{"formula": "copper selenate", "sg": "C2/c", "case": "Ta atom occupying a Se lattice site (Ta_Se), 1 in 6", "xc": "r2SCAN+D3(BJ)-ATM", "net spin moment of the cell [μB]": 5, "largest spin moment on one atom [μB]": 0.694}
{"formula": "In5GaAl2As8", "sg": "Pm", "case": "neutral Al vacancy (site 1 of 2), 32-atom cell", "xc": "DFT-LDA", "remark": "doubtful: the moment doesn't fit the electron count, so bands are partly filled on this k-mesh", "net spin moment of the cell [μB]": 0.551, "largest spin moment on one atom [μB]": 0.167}
{"formula": "zinc-blende ZnSe", "case": "Mn atom occupying a Zn lattice site (Mn_Zn), 1 in 16", "xc": "r²SCAN", "net spin moment of the cell [μB]": 5, "largest spin moment on one atom [μB]": 4.412}
{"formula": "yttrium scandium aluminum oxide (Y2ScAlO6)", "sg": "R-3", "case": "Ti atom occupying a Sc lattice site (Ti_Sc), 1 in 4", "xc": "GGA-PBEsol", "net spin moment of the cell [μB]": 1, "largest spin moment on one atom [μB]": 0.584}
{"formula": "3R-CuLaO2", "case": "Na atom occupying a La lattice site (Na_La), 1 in 8", "xc": "GGA-PBEsol", "net spin moment of the cell [μB]": 1.996, "largest spin moment on one atom [μB]": 0.157}
{"formula": "chalcopyrite copper aluminum ditelluride", "case": "Ti atom occupying a Cu lattice site (Ti_Cu), 1 in 8", "xc": "r²SCAN", "net spin moment of the cell [μB]": 2.982, "largest spin moment on one atom [μB]": 1.714}
{"formula": "benitoite-type BaSi4O9", "case": "Zn atom occupying a Si lattice site (Zn_Si) (6-fold site), 1 in 8", "xc": "r2SCAN-L", "net spin moment of the cell [μB]": 2, "largest spin moment on one atom [μB]": 0.211}
{"formula": "SrP4", "sg": "P21/c", "case": "neutral P vacancy (3-fold site), 30-atom cell", "xc": "r2SCAN+D3(BJ)-ATM", "net spin moment of the cell [μB]": 1, "largest spin moment on one atom [μB]": 0.229}
{"formula": "SrB2S4", "sg": "P2/m", "case": "As atom occupying a S lattice site (As_S) (site 1 of 2), 1 in 16", "xc": "PBEsol+SOC", "net spin moment of the cell [μB]": 0.997, "largest spin moment on one atom [μB]": 0.313, "largest orbital moment on one atom, in size [μB]": 0.016}
{"formula": "Ag2Ga2Se3Te", "sg": "C2", "case": "Sb substituting for Se (site 1 of 2), 1 in 12", "xc": "vdW-DF2", "remark": "doubtful", "net spin moment of the cell [μB]": 0.006, "largest spin moment on one atom [μB]": 0.000}
{"formula": "FeSO4F", "sg": "C2/c", "case": "Cl atom occupying an O lattice site (Cl_O) (site 1 of 2), 1 in 16", "xc": "LDA+U", "remark": "not the ground state", "net spin moment of the cell [μB]": 19, "largest spin moment on one atom [μB]": 4.158}
{"formula": "HgAg2GeS3Te", "sg": "Cm", "case": "Bi atom occupying a Te lattice site (Bi_Te), 1 in 4", "xc": "DFT-LDA", "remark": "doubtful", "net spin moment of the cell [μB]": 0.459, "largest spin moment on one atom [μB]": 0.148}
{"formula": "PbBrI", "sg": "R-3m", "case": "neutral Br self-interstitial (Br_i), 24-atom cell", "xc": "r2SCAN+D3(BJ)", "net spin moment of the cell [μB]": 1, "largest spin moment on one atom [μB]": 0.266}
{"formula": "K4Ru2OCl10", "sg": "I4/mmm", "case": "Te substituting for Cl (1-fold site), 1 in 20", "xc": "r²SCAN", "net spin moment of the cell [μB]": 1, "largest spin moment on one atom [μB]": 0.871}
{"formula": "K2PdS2", "sg": "Immm", "case": "Sb substituting for Pd, 1 in 7", "xc": "r2SCAN+rVV10", "net spin moment of the cell [μB]": 1, "largest spin moment on one atom [μB]": 0.234}
{"formula": "L12 Pd3Fe", "case": "Y atom occupying a Pd lattice site (Y_Pd), 1 in 24", "xc": "r²SCAN", "remark": "doubtful", "net spin moment of the cell [μB]": 33.74}
{"formula": "β-mercury tetraborate", "case": "neutral vacant Hg site (Va_Hg), 48-atom cell", "xc": "r2SCAN+rVV10", "net spin moment of the cell [μB]": 2, "largest spin moment on one atom [μB]": 0.347}
{"formula": "aluminum thiophosphate", "sg": "C2/m", "case": "neutral P self-interstitial (P_i), 48-atom cell", "xc": "BLYP+D3", "net spin moment of the cell [μB]": 1, "largest spin moment on one atom [μB]": 0.433}
{"formula": "La2ZnTiO6", "sg": "P21/c", "case": "Hf substituting for La, 1 in 8", "xc": "vdW-DF-cx", "net spin moment of the cell [μB]": 1, "largest spin moment on one atom [μB]": 0.618}
{"formula": "Sr6Sn2O", "sg": "P21/c", "case": "neutral O vacancy, 36-atom cell", "xc": "HISS", "remark": "doubtful: the k-mesh, or the interpolation on it, may be too coarse", "net spin moment of the cell [μB]": 2, "largest spin moment on one atom [μB]": 0.087}
{"formula": "K2YBiS4", "sg": "P2/m", "case": "neutral Y-on-K antisite (site 2 of 2), 32-atom cell", "xc": "HSE", "remark": "doubtful", "net spin moment of the cell [μB]": 0.000, "largest spin moment on one atom [μB]": 0.000}
{"formula": "wolframite indium tantalate", "case": "Pt atom occupying a Ta lattice site (Pt_Ta), 1 in 4", "xc": "BLYP", "net spin moment of the cell [μB]": 0.999, "largest spin moment on one atom [μB]": 0.353}
{"formula": "zinc manganese tin oxide (ZnMn2SnO6)", "sg": "R3", "case": "neutral vacant Mn site (Va_Mn) (site 1 of 2), 40-atom cell", "xc": "r²SCAN", "net spin moment of the cell [μB]": 25, "largest spin moment on one atom [μB]": 3.930}
{"formula": "hexagonal zinc sulfide", "case": "Ir atom occupying a Zn lattice site (Ir_Zn), 1 in 18", "xc": "optB86b-vdW", "net spin moment of the cell [μB]": 3, "largest spin moment on one atom [μB]": 1.609}